Simulation summary

orthorhombic Cu5Pd3 in Cmmm by HSE06 hybrid DFT (remark: doubtful) → density of states within about 0.2 eV of the Fermi level 0.247 states/eV per atom
cubic Se4SnSr3 in Pm-3m by DFT-LDA (remark: doubtful: the cell and its end members may not have kept one structure) → energy of mixing from SnSe and SrSe in the Fm-3m structure 16.69 meV/atom
hexagonal AsBrSe in P6_3mc by r²SCAN+D3(BJ) → lowest optical phonon at the zone centre (negative if imaginary) 22.13 cm⁻¹
ScZrZn6 in P-6m2 by r2SCAN meta-GGA → formation energy -0.3 eV/atom